Q: What does r²SCAN, for the best-conducting or the mean polarisation give for Fe2Zn3 (space group I4/mmm)?
A: The lowest plasmon excitation energy (polarization-averaged or polarized along the best-conducting direction) is 14.82 eV.

Task: estimate the HSE06 hybrid DFT result for cubic antiperovskite Li3OCl.
Answer: net spin moment 0.00 μB/atom

Q: What does DFT-LDA give for 211 MAX phase Hf2AlC?
A: The V/N is 15.9 Å³/atom.

Q: What does r2SCAN meta-GGA give for Li4SrP2 (space group R-3m)?
A: The net spin moment is 0.00 μB/atom.